First-principles data

Task: estimate the HISS result for tetragonal ordered Hg0.8Zn0.2Se (I-4m2).
Answer: theoretical largest gap near EF 0.523 eV and theoretical highest occupied to lowest unoccupied eigenvalue gap 0.523 eV

Q: What does rev-vdW-DF2 give for a (010) slab of monoclinic GaInNAs (Cm) (3.7 Å film) (remark: doubtful: it includes the strain energy of another functional's geometry)?
A: The E_surf is 0.3 J m⁻².

Q: What does PET-OMat-S (machine-learned potential) give for hexagonal InCuCa (P-62m)?
A: The shear modulus (VRH average) is 23.76 GPa, the Hill Young's modulus EH is 61.37 GPa, the C11 is 81.12 GPa, the C12 is 27.10 GPa, the C13 is 41.86 GPa and the C33 is 58.41 GPa.

Task: estimate the LDA result for orthorhombic IrTiSi (Pnma).
Answer: DOS near EF (about ±0.4 eV) 0.657 states/eV per atom

Task: estimate the HSE result for a neutral Sr-on-Ca antisite defect in orthorhombic IrCa2Sr (Cmcm) (24-atom cell).
Answer: DOS near EF (about ±0.4 eV) 0.437 states/eV per atom

Q: What does OFR2 give for monoclinic CuAu4 (C2/m)?
A: The DOS near EF (about ±0.4 eV) is 0.290 states/eV per atom.

Task: estimate the HISS result for a (100) slab of monoclinic AlCa2F8 (C2/m) (8.8 Å film).
Answer: theoretical Eg 0.0 eV

Task: estimate the r²SCAN result for a (11-20) slab of trigonal MnNaCs2H6 (P-3m1) (9.3 Å film).
Answer: net spin moment 0.2 μB/atom

Task: estimate the r²SCAN result for a (100) slab of tetragonal CuBaGe3 (I4mm) (4.5 Å film).
Answer: E_surf 0.7 J m⁻²

Q: What does r²SCAN give for a (11-20) surface slab of CuO2Br (about 9 Å thick (on the ordered crystal's own axes), with Ag for the outermost Cu)?
A: The DOS near EF (about ±0.2 eV) is 0.661 states/eV per atom.

Q: What does optB88-vdW give for a (001) slab of orthorhombic CaO2 (Immm) (6.8 Å film)?
A: The E_surf is 1.0 J m⁻².

Q: What does r²SCAN give for the (001) surface of Pd6AgZn2 (Fmmm) (12.0 Å film)?
A: The average nearest-neighbor distance is 2.651 Å, the film thickness t from the outermost nuclear positions is 10.29 Å and the min. internuclear distance is 2.645 Å.

Task: estimate the GGA-PBEsol result for orthorhombic Sn6Ni2Co2Y (Fmm2).
Answer: theoretical Eg 0.0 eV

Task: estimate the r²SCAN result for tetragonal CuAg3La4 (P4/mmm).
Answer: a 3.767 Å, c-axis lattice parameter 15.12 Å, D_calc 7.297 g/cc, average nearest-neighbor distance 3.245 Å and average bond length from Cu to its 8 closest atoms 3.176 Å

Q: What does WC give for substitutional Bi on the Sn site in orthorhombic SnHgBaS4 (Ama2) (1 in 4)?
A: The total magnetic moment per cell is 0.927 μB and the maximum atom-resolved spin moment is 0.148 μB.

Q: What does HISS give for substitutional Hf on the Y site in tetragonal Sn9Y2Mg (P4/mmm) (1 in 4)?
A: The DOS near EF (about ±0.4 eV) is 0.381 states/eV per atom.

Q: What does GGA-PBEsol give for substitutional Cl on the Te site (site 1 of 2) in monoclinic Y6GeTe3Se2 (C2/m) (1 in 9)?
A: The DOS near EF (about ±0.4 eV) is 0.415 states/eV per atom.

Task: estimate the HSE result for a neutral O vacancy defect (site 1 of 4) in orthorhombic Pb3RuO6 (Cmc2_1) (40-atom cell, from the pure elements) (remark: doubtful: it includes the strain energy of another functional's geometry).
Answer: formation energy 1.1 eV

Q: What does Stillinger-Weber (force field) give for tetragonal ordered Cd0.2Zn0.8Se0.8Te0.2 (I-4m2)?
A: The compression modulus is 67 GPa.

Q: What does vdW-DF3-opt2 give for a sheet of AgP2F12 (P-1) (2 layers) (remark: doubtful: the average over energy may be far from the value at the Fermi level itself, and can even change the other way)?
A: The DOS near EF (about ±0.2 eV) is 0.369 states/eV per atom.

Task: estimate the r²SCAN result for Pt substituting for Mg in Mg2Si (Fm-3m) (1 in 16) (remark: doubtful).
Answer: substitution energy 0.1 eV

Q: What does PBEsol+SOC give for Hf substituting for Al in chalcopyrite CuAlS2 (I-42d) (1 in 10)?
A: The total magnetic moment per cell is 0.956 μB, the maximum atom-resolved spin moment is 0.495 μB and the largest absolute orbital contribution to an atom's magnetic moment is 0.204 μB.

Task: estimate the rVV10 result for substitutional Y on the Ti site in 1T-TiS2 (1 in 9).
Answer: substitution energy -0.2 eV

Task: estimate the r²SCAN result for CdHg4SeS4 (P1).
Answer: theoretical Eg 0.0 eV